Computed values

Within r2SCAN, trigonal MgGeWO6 (P-31c) is found to have a mh (∥ ab) of 5.9 m_0 and a hole effective mass along [001] of 1.4 m_0.
Within r2SCAN, monoclinic potassium tetrafluoropalladate(II) (K2PdF4) (C2/m) is found to have a bulk-to-shear modulus ratio of 2.45, a speed of longitudinal sound waves of 3.66 km/s, a transverse speed of sound of 1.88 km/s, a Debye-averaged speed of sound of 2.11 km/s, a θ_Debye of 243 K and a minimum lattice thermal conductivity of 0.62 W/m·K.
tetragonal EuBi2O4I (P4/mmm) was studied in r2SCAN, where its net magnetization equals 0.00 μB per atom.
monoclinic Pt3CuGa (C2/c) was studied in r2SCAN, where its absolute value of eQV_zz/h at the gallium nucleus equals 10.5 MHz and its highest nuclear quadrupole resonance frequency of gallium equals 5.33 MHz.